Calculated properties

When a single iron adatom at a close-packed step of Ag(100) is calculated with transition-state theory on PBEsol with r2SCAN+rVV10's prefactor (remark: the same calculation in r2SCAN+rVV10 missed its lab check on barriers; the adatom is metastable, as it's lower once it enters or rearranges the surface; the prefactor is assumed, and may be tenfold off), the step-down rate per path via exchange with a step-edge atom at 25 °C is 2.6e+07 s⁻¹, the step-down rate per path via exchange with a step-edge atom at 100 °C is 2.8e+08 s⁻¹, the step-down rate per path via exchange with a step-edge atom at 250 °C is 4.3e+09 s⁻¹ and the step-down rate per path via exchange with a step-edge atom at 400 °C is 2e+10 s⁻¹.